DFT results

Q: What does a dielectric-dependent hybrid with spin–orbit coupling give for a strontium zirconate/potassium niobate heterostructure, (001) orientation, at the in-plane lattice constant of PrScO3 (remark: this method failed a lab check: barrier for electrons)?
A: The electron barrier from SrZrO3 into KNbO3 is -2.48 eV.

Q: What does r²SCAN+rVV10 give for alumina (01-12) (R-3c) with a CaGe2O5 (100) (P-1) overlayer?
A: The ideal work of separation (W_sep) is 1.32 J/m², the minimum interfacial distance is 1.81 Å and the interface dipole (ID) is -0.302 eV.

Q: What does r²SCAN+rVV10 with HSE06 band edges give for a film of cobalt(II) fluoride (100) (P42/mnm) on tin dioxide (100) (P42/mnm)?
A: The hole barrier from CoF2 into SnO2 is 1.05 eV and the electron barrier from SnO2 into CoF2 is 3.17 eV.

Q: What does r²SCAN+rVV10 with HSE06 band edges give for a film of Na2PtO2 (010) (Immm) on silicon carbide (100) (F-43m), fit 4?
A: The hole barrier from Na2PtO2 into SiC is 0.202 eV and the electron barrier from SiC into Na2PtO2 is 1.17 eV.

Q: What does r2SCAN meta-GGA give for Nb5Al [No. 12]?
A: The formation energy is -0.09 eV/atom.

Task: estimate the r²SCAN+rVV10 with HSE06 band edges result for a film of Ag2GeS3 (110) (Cmc21) on tin dioxide (110) (P42/mnm), fit 2.
Answer: hole barrier from Ag2GeS3 into SnO2 2.62 eV and electron barrier from SnO2 into Ag2GeS3 1.39 eV

Task: estimate the r²SCAN+rVV10 result for Fm-3m KF(100) on Pna21 CdP2(100), fit 2.
Answer: ideal work of separation (W_sep) 0.287 J/m², minimum interfacial distance 2.35 Å and interface dipole (ID) -1.83 eV

Q: What does r²SCAN+rVV10 with HSE06 band edges give for I41/amd TiO2(112) on P21/c La2Si2O7(011)?
A: The hole barrier from TiO2 into La2Si2O7 is -2.09 eV and the electron barrier from La2Si2O7 into TiO2 is -5.44 eV.